Calculated properties

Within rev-vdW-DF2, atomic H adsorbed on Ru(0001) precovered with 1.3 cymene per nm² (1.59 nm² cell, cymene: p-cymene) (remark: this method missed its lab check on clean surfaces; the clean surface's cell may differ in width) is found to have a change in adsorption energy relative to the clean surface (positive = weaker binding) of -0.01 eV.
Ir(MeCp)(cod) adsorbed on Ir(111) precovered with 1.2 (MeCp) per nm² (1.61 nm² cell, cod: 1,5-cyclooctadiene) was studied in rev-vdW-DF2 (remark: this method missed its lab check on clean surfaces; it binds differently on the clean surface), where its change in adsorption energy relative to the clean surface (positive = weaker binding) equals 0.15 eV.
HCOO adsorbed on the (110) face of molybdenum already covered with 2.3 cyclopentadienyl ligands per square nanometer (surface cell area 1.75 nm²) was studied in rev-vdW-DF2 (remark: this method missed its lab check on clean surfaces; the clean surface's cell may differ in width), where its change in adsorption energy relative to the clean surface (positive = weaker binding) equals -0.10 eV.
O2 on Rh(111) with 6.0 preadsorbed CO per nm² (surface cell area 1.01 nm²) was studied in RPBE//rev-vdW-DF2 (remark: the same calculation in rev-vdW-DF2 missed its lab check on clean surfaces; an adsorbed state may be short-lived), where its change in adsorption energy relative to the clean surface (positive = weaker binding) equals 0.25 eV.